At the MACE-MPA-0 (machine-learned potential) level, ordered NbSSe₀.₅Te₀.₅ [P3m1, no. 156] (P3m1 order with 31% unlike pairs) (remark: doubtful: it includes the strain energy of another functional's geometry) shows an energy relative to the P3m1 ordering with 23% unlike pairs of -19.20 meV per atom.